Calculations on an In atom (bonded to 5 O; 2.71 Å from the defect) at interstitial H (charge -1; as H on metal; nearest metals Zn at 1.6 Å, Zn at 2.4 Å, In at 2.7 Å, In at 3.3 Å and In at 3.4 Å) in amorphous In-Zn-O with In:Zn = 2:1 with HSE06 on r²SCAN geometries (remark: such values missed their lab check, which had only other elements; a learned potential made the glass; usually not the lowest form at this charge; the sign means little, as η is near 1) yield a quadrupole coupling C_Q of ¹¹⁵In of 233 MHz.
Calculations on an In atom (bonded to 7 O; 2.95 Å from the defect) at interstitial H (charge -1; as H on metal; nearest metals Zn at 1.6 Å, In at 1.9 Å, Ga at 2.8 Å, In at 2.9 Å and Ga at 3.0 Å) in amorphous 4:1:1 indium-gallium-zinc oxide with r2SCAN (remark: such values missed their lab check, which had only other elements; a learned potential made the glass; usually not the lowest form at this charge; includes a lasting rearrangement of the glass) yield a quadrupole coupling C_Q of ¹¹⁵In of 236 MHz and a field-gradient asymmetry η of 0.86.
With HSE06 on r²SCAN geometries, we obtain for an In atom (bonded to 6 O; 3.59 Å from the defect) at an O vacancy holding one H (charge -1; as H on metal; the missing O was bonded to 4 In; nearest metals In at 1.7 Å, In at 2.4 Å, In at 2.4 Å, In at 2.8 Å and Zn at 3.4 Å) in amorphous In-Zn-O with In:Zn = 5:1 (remark: such values missed their lab check, which had only other elements; a learned potential made the glass; metals trap two of the electrons, and in HSE06 such forms are almost never as stable as charge +1) a quadrupole coupling C_Q of ¹¹⁵In of 155 MHz.
Calculations on an In atom (neighbours O at 2.11, 2.14, 2.15, 2.20, 2.24 and 2.30 Å; nearest metal Ga at 2.96 Å; 3.69 Å from the defect) at interstitial H (charge +1; as a hydroxyl; nearest metals In at 2.7 Å, In at 2.7 Å, In at 2.8 Å, In at 2.9 Å and In at 3.0 Å) in amorphous In-Ga oxide (In:Ga = 3:1) with HSE06 on r²SCAN geometries (remark: such values missed their lab check, which had only other elements; a learned potential made the glass; includes a lasting rearrangement of the glass) yield a quadrupole coupling C_Q of ¹¹⁵In of 186 MHz and a field-gradient asymmetry η of 0.22.
Calculations on an In atom (bonded to 6 O; 3.95 Å from the defect) at an O vacancy (charge 0; the missing O was bonded to 2 In and 1 Ga; nearest metals In at 1.4 Å, Ga at 1.8 Å, In at 2.9 Å, In at 3.3 Å and Zn at 3.5 Å) in amorphous 3:1:1 indium-gallium-zinc oxide with LAK on r²SCAN geometries (remark: such values missed their lab check, which had only other elements; a learned potential made the glass; includes a lasting rearrangement of the glass) yield a quadrupole coupling C_Q of ¹¹⁵In of 137 MHz.
With HSE06 on r²SCAN geometries, we obtain for an In atom (bonded to 5 O; 3.25 Å from the defect) at an O vacancy holding one H (charge -1; as H on metal; the missing O was bonded to 1 In and 2 Ga; nearest metals In at 1.7 Å, Ga at 1.9 Å, Ga at 2.4 Å, In at 3.2 Å and Ga at 3.4 Å) in amorphous In-Ga-O with In:Ga = 2:1 (remark: such values missed their lab check, which had only other elements; a learned potential made the glass; it may ionize in a larger cell; metals trap two of the electrons, and in HSE06 such forms are almost never as stable as charge +1) a quadrupole coupling C_Q of ¹¹⁵In of -184 MHz.
With LAK on r²SCAN geometries, we obtain for an In atom (neighbours O at 2.08, 2.13, 2.18, 2.26 and 2.30 Å; H at 1.84 Å; nearest metal Ga at 3.09 Å; 1.84 Å from the defect) at an O vacancy holding one H (charge -1; as H on metal; the missing O was bonded to 1 In and 2 Ga; nearest metals Ga at 1.6 Å, Ga at 1.6 Å, In at 2.3 Å, In at 3.4 Å and Ga at 3.6 Å) in amorphous In-Ga-O with In:Ga = 1:1 (remark: such values missed their lab check, which had only other elements; a learned potential made the glass; metals trap two of the electrons, and in HSE06 such forms are almost never as stable as charge +1) a quadrupole coupling C_Q of ¹¹⁵In of -112 MHz and a field-gradient asymmetry η of 0.39.
Calculations on an In atom (bonded to 5 O; 2.45 Å from the defect) at an O vacancy (charge +2; the missing O was bonded to 3 In and 1 Zn; nearest metals In at 2.2 Å, Zn at 2.2 Å, In at 2.5 Å, In at 2.5 Å and Zn at 3.2 Å) in amorphous In-Zn-O with In:Zn = 1:2 with r2SCAN (remark: such values missed their lab check, which had only other elements; a learned potential made the glass; includes a lasting rearrangement of the glass; the sign means little, as η is near 1) yield a quadrupole coupling C_Q of ¹¹⁵In of 258 MHz and a field-gradient asymmetry η of 0.91.
With LAK on r²SCAN geometries, we obtain for an In atom (bonded to 4 O; 3.30 Å from the defect) at interstitial H (charge -1; as H on metal; nearest metals In at 1.9 Å, In at 2.1 Å, Ga at 2.3 Å, Ga at 2.6 Å and In at 2.8 Å) in amorphous 10:1:1 indium-gallium-zinc oxide (remark: such values missed their lab check, which had only other elements; a learned potential made the glass; usually not the lowest form at this charge) a quadrupole coupling C_Q of ¹¹⁵In of -252 MHz.
Calculations on an In atom (bonded to 6 O; to 5 O without the defect; 2.52 Å from the defect) at interstitial H (charge +1; as a hydroxyl; nearest metals In at 2.5 Å, Zn at 2.5 Å, Zn at 2.8 Å, In at 2.9 Å and In at 3.0 Å) in amorphous 3:2:1 indium-gallium-zinc oxide with HSE06 on r²SCAN geometries (remark: such values missed their lab check, which had only other elements; a learned potential made the glass) yield a quadrupole coupling C_Q of ¹¹⁵In of 183 MHz.